DFT results

formula	symmetry	theory	calculated bandgap energy [eV]
Hf2ZrNi4P4	I-42m	PBEsol+DMFT	0.00